Calculated properties

As3Ti5 (No. 193), neutral vacancy on the As sublattice, 32-atom supercell, Ti-rich conditions by r2SCAN -> formation enthalpy 1.12 eV
Ga3V5 (No. 119), neutral H interstitial, 32-atom supercell, V-rich conditions by PBEsol (remark: doubtful: the cell's symmetry or starting geometry may have kept it from a lower structure) -> formation enthalpy 0.23 eV
Ru4Si3V (No. 123), neutral Ru-on-vanadium antisite defect, relative to the pure elements, supercell of 32 atoms by PET-OMat-S (machine-learned potential) -> formation enthalpy 1.97 eV
Te4VZr, neutral vacancy on the Te sublattice (next to 1 V and 2 Zr) in a sheet, relative to the pure elements, supercell of 36 atoms by r2SCAN+rVV10 (remark: doubtful: it includes the strain energy of another functional's geometry) -> formation enthalpy 1.63 eV
In3Te3Y10 (No. 189), neutral vacancy on the In sublattice, relative to the pure elements, supercell of 32 atoms by PBEsol -> formation enthalpy 2.78 eV
Sc2ZrAl6 (P6/mmm), neutral Al-on-Sc antisite, 54-atom cell, from the pure elements by PBEsol -> formation enthalpy 1.77 eV
Pd9Al2Bi (P4/mmm), neutral Al vacancy, 48-atom cell, from the pure elements by r2SCAN -> formation enthalpy 3.53 eV
AgCaZn4 (No. 216), neutral vacancy on the Zn sublattice, relative to the pure elements, supercell of 24 atoms by LDA+SOC -> formation enthalpy 0.21 eV
AsMnRb (No. 129), neutral vacancy on the As sublattice, relative to the pure elements, supercell of 24 atoms by LDA (remark: doubtful: it includes the strain energy of another functional's geometry) -> formation enthalpy 3.41 eV
MnNbPt14 (No. 123), neutral vacancy on the Pt sublattice (site 5 of 5), relative to the pure elements, supercell of 32 atoms by PBEsol -> formation enthalpy 1.57 eV
As2Ga3In3P4 (No. 25), neutral vacancy on the In sublattice (next to 2 As and 2 P), relative to the pure elements, supercell of 24 atoms by N12 (remark: doubtful: it includes the strain energy of another functional's geometry) -> formation enthalpy 2.49 eV
Mg2Sn4Sr (No. 2), neutral vacancy on the Mg sublattice, relative to the pure elements, supercell of 28 atoms by PBEsol -> formation enthalpy 0.65 eV
Ge2Ni3SiTi3 (No. 189), neutral Si-on-Ni antisite defect, relative to the pure elements, supercell of 27 atoms by r2SCAN -> formation enthalpy 1.12 eV
Al2CoCuNi (No. 156), neutral vacancy on the Cu sublattice, relative to the pure elements, supercell of 30 atoms by r2SCAN+rVV10 (remark: doubtful: it includes the strain energy of another functional's geometry) -> formation enthalpy 1.94 eV
PdRh2Ti (No. 123), neutral vacancy on the Ti sublattice, relative to the pure elements, supercell of 32 atoms by PET-OMAD-S (machine-learned potential) -> formation enthalpy 4.38 eV
Ti9ZnIn2 (P4/mmm), neutral Ti vacancy (site 4 of 4), 24-atom cell, from the pure elements by optB88-vdW (remark: doubtful: it includes the strain energy of another functional's geometry) -> formation enthalpy 1.88 eV
InGa3Sb4 (R3m), neutral Sb vacancy (site 1 of 8), 48-atom cell, from the pure elements by SOGGA (remark: doubtful: it includes the strain energy of another functional's geometry) -> formation enthalpy 2.82 eV
ordered Ga0.5Al0.5P0.5Sb0.5 (No. 6), neutral vacancy on the P sublattice (site 2 of 3), relative to the pure elements, supercell of 24 atoms by SevenNet-l3i5+D3(BJ) (machine-learned potential) -> formation enthalpy 3.43 eV
GaMgPt5 (No. 123), neutral B interstitial, relative to the pure elements, supercell of 28 atoms by N12 (remark: doubtful: it includes the strain energy of another functional's geometry) -> formation enthalpy -0.87 eV
PbS6Ta3 (No. 193), neutral vacancy on the Ta sublattice (site 2 of 2), relative to the pure elements, supercell of 40 atoms by PET-OMat-S (machine-learned potential) -> formation enthalpy 4.06 eV
In7GaAs5Sb3 (Pm), neutral In vacancy (site 7 of 7), 32-atom cell, from the pure elements by LDA (remark: doubtful: it includes the strain energy of another functional's geometry) -> formation enthalpy 2.78 eV
CaZn6Zr2 (No. 191), neutral vacancy on the Zr sublattice, relative to the pure elements, supercell of 27 atoms by SevenNet-l3i5 (machine-learned potential) (remark: doubtful: the cell's symmetry or starting geometry may have kept it from a lower structure) -> formation enthalpy 1.83 eV
ordered Mg2Si0.25Ge0.75 (No. 221), neutral native Ge interstitial, relative to the pure elements, supercell of 24 atoms by r2SCAN -> formation enthalpy 2.26 eV
AsSc2Se (No. 123), neutral As-on-Se antisite defect, relative to the pure elements, supercell of 32 atoms by WC (remark: doubtful: it includes the strain energy of another functional's geometry) -> formation enthalpy 0.50 eV
ordered Mg1.5Zn0.5SnO4 (No. 44), neutral Zn-on-Sn antisite defect, relative to the pure elements, supercell of 28 atoms by MACE-MPA-0 (machine-learned potential) -> formation enthalpy 3.58 eV
ordered W0.75Mo0.25Se1.75Te0.25 (No. 6), neutral Te-on-Se antisite defect (site 4 of 7), relative to the pure elements, supercell of 24 atoms by SevenNet-l3i5 (machine-learned potential) (remark: doubtful: it includes the strain energy of another functional's geometry) -> formation enthalpy 0.89 eV
MoV3 (No. 225), neutral vacancy on the vanadium sublattice (next to 4 Mo and 4 V), 32-atom supercell, V-rich conditions by PBEsol -> formation enthalpy 2.90 eV
Ti3MoC4 (R-3m), neutral Mo vacancy, 32-atom cell, from the pure elements by r2SCAN -> formation enthalpy 4.85 eV
Ge3Si4Sn5 (No. 6), neutral Si-on-Sn antisite defect (site 5 of 5), relative to the pure elements, supercell of 24 atoms by PBEsol -> formation enthalpy 0.02 eV
Ge9Si2Sn3 (No. 1), neutral Sn-on-Ge antisite defect (site 5 of 9), relative to the pure elements, supercell of 28 atoms by PET-OMat-S (machine-learned potential) -> formation enthalpy 0.20 eV
AlAu2Pd3 (No. 12), neutral vacancy on the Au sublattice (site 3 of 3), relative to the pure elements, supercell of 36 atoms by PET-OMat-S (machine-learned potential) -> formation enthalpy 1.08 eV
ordered Ga0.5Al0.5Te0.375Se0.625 (No. 156), neutral vacancy on the Te sublattice (site 2 of 3), relative to the pure elements, supercell of 48 atoms by rev-vdW-DF2 (remark: doubtful: it includes the strain energy of another functional's geometry) -> formation enthalpy 1.45 eV